Calculations on the O_Ir–S_Ir defect pair, with both O and S off-center, in cubic Ir (iridium) in Fm-3m, #225 (108-atom supercell, d(O–S) = 3.86 Å, site separation 3.85 Å, no common host neighbours, O coordinated by 3 Ir, S by 4 Ir) with r2SCAN yield a shortest S-Ir interatomic distance of 2.31 Å and a displacement of S from the ideal lattice site of 0.73 Å.

With r2SCAN with semicore states, we obtain for an In atom (bonded to 6 O at 2.07 to 2.62 Å) in amorphous indium gallium zinc oxide with an atomic ratio of In:Ga:Zn = 3:2:1 (quenched sample no. 3, free of defects) (remark: such values missed their lab check, which had only other elements; a learned potential made the glass) a C_Q(¹¹⁵In) of 225 MHz.

Calculations on the gas-phase ligand exchange Ni(CH2CHCH2)Cp + Al(C2H5)3 → Ni(C2H5)Cp + Al(CH2CHCH2)(C2H5)2 with transition-state theory with Eckart tunneling on PBE0-D3(BJ)//ωB97X-D3(BJ) (remark: not checked against measurements; spin-contaminated; another path may be far faster) yield a decadic logarithm of the reaction rate constant in cm³ per molecule per second at 100 °C in the high-pressure limit of -27.0, a decadic logarithm of the reaction rate constant in cm³ per molecule per second at 200 °C in the high-pressure limit of -24.7, a decadic logarithm of the reaction rate constant in cm³ per molecule per second at 300 °C in the high-pressure limit of -23.1 and a decadic logarithm of the reaction rate constant in cm³ per molecule per second at 400 °C in the high-pressure limit of -21.9.

With r2SCAN+rVV10, we obtain for Zr/Rh(111) (single adatom, B step, triangular microfacet) (remark: this method missed its lab check on metal adatoms; the slab's magnetism may be an artefact) an adatom adsorption energy at the lower step edge, referenced to the isolated atom (negative if bound) of -8.306 eV.

With ωB97X-D3(BJ), we obtain for the product complex of the gas-phase reaction Ti(N(CH3)2)4 + Si(NH2)4 → Ti(N(CH3)2)3(NH2) + Si(NH2)3(N(CH3)2) (singlet; second reactant: a molecular model of an amino group; surface modeled: silicon nitride) a Ti-N bond length (bond that breaks during the reaction) of 4.45 Å, a Mayer bond order for the titanium–nitrogen bond that undergoes cleavage in the reaction of 0.00, a Si-N bond length (bond that breaks during the reaction) of 3.72 Å, a Mayer bond order for the silicon–nitrogen bond that undergoes cleavage in the reaction of 0.00, a d(Ti–N) for the bond formed by the reaction of 1.92 Å and a Ti–N Mayer BO (bond made in the reaction) of 1.03.

Calculations on As on P's site at the P core of the 90° Shockley partial in InP in F-43m (Burgers vector 1/6⟨112⟩, line along ⟨110⟩, glide plane (111), core structure: glide set, with the double-period reconstruction, one defect per 16.7 Å of line) with r2SCAN yield a shortest bond length of As at the dislocation core in the 0 charge state of 2.65 Å, a Loewdin partial charge of the arsenic atom at the dislocation core, for overall defect charge 0 of -0.27 e, a distance from the dislocation core center to the most stable site, q = 0 of 3.4 Å and an excess Voronoi volume of its most stable site in the clean dislocation core, for charge state 0 of 5.4 %.

With HISS, we obtain for In on Si's site with added H near the interface of Si4O5N2 on Si(001) (3.4 Å into the Si from interface 1) (remark: one site in one model; shallow levels aren't counted) a defect charge stable across the Si bandgap of 0.00 e.

Calculations on a vacancy of N next to interstitial H in β-Si3N4 in P63/m (on the N site with 3 Si neighbours at a mean 1.74 Å, net spin 1 μB at charge -1 and 0 μB at charge -2, in a metastable form at charge -1) with HISS (remark: one charge is never the lowest (negative U); this method missed its lab check) yield a (-/2-) thermodynamic transition level above the valence band edge of 3.89 eV and a (-/2-) thermodynamic transition level below the conduction band edge of 2.73 eV.

Calculations on Mn_4 on hydroxylated m-HfO2(-111) (2.3 terminal and 2.3 bridging OH groups per nm²) (energetically best arrangement flat on the substrate) with r2SCAN+rVV10 yield a shortest Mn-Mn internuclear distance in the cluster of 2.54 Å, a shortest adsorbate–O(surface) distance of 2.05 Å, a Bader charge transfer from the cluster to the support (positive when the cluster loses electrons) of 1.13 e, a μ_spin(cluster), Hirshfeld of 8.8 μB and a cluster–support adhesion energy, E_adh (gas-phase cluster fixed in the adsorbed geometry as reference, positive for binding) of 4.58 eV.

With HISS, we obtain for V_O near the a-La2O3/a-HfO2 interface (2.3 Å from interface 1 in a-HfO2, coordinated by 3 Hf) (remark: one site in one model; not converged with the cell's size; a lower structure may be missing; the same calculation in HSE06 missed its lab check) a (+2/+1) charge transition level above the VBM of amorphous La2O3 of 3.75 eV.

With DD-r2SCAN, we obtain for a substitutional platinum impurity adjacent to sodium in an interstitial position in Si (elemental silicon) (ground-state configuration in each charge state) (remark: the spin is unsure) a lowest eigenvalue of the elastic dipole tensor in charge state -1, with the Fermi level at the VBM (positive for lattice expansion) of -1.8 eV, an intermediate principal value of the elastic dipole tensor (positive = expansive) for charge state -1, Fermi level at the VBM of 11.8 eV and a most positive principal value of the elastic dipole tensor for charge state -1, Fermi level pinned at the VBM (positive for an expansive defect) of 12.8 eV.

Calculations on the reaction Al-O + HCl → Al-Cl + H-O of one molecule with one Al-O bond in amorphous Al3O3N (at one 1.7 Å bond picked for a low product, with the attacked Al bonded to 4 O, and the leaving O to 2 Al at an angle of 166° to the bond) with r2SCAN+rVV10 (remark: this method missed its lab check on reaction energies; a learned potential made the glass; other bonds change too; the search is unsure in glasses with a metal; the molecule falls apart with no barrier; the attacked bond doesn't fully break) yield an energy of the product minus that of the free molecule plus the empty glass of 0.11 eV.